With rVV10, we obtain for BiPTe$_2$S (space group P2/m) a shear modulus (Hill average) of 19.65 GPa, a Young's modulus (Hill average) of 49.55 GPa and a Poisson's ratio (Hill average) of 0.261. Calculations on Ta2Pd (space group Fmmm) with PET-OMat-S (machine-learned potential) yield a lowest optical phonon at the zone centre (negative if imaginary) of 69.14 cm⁻¹.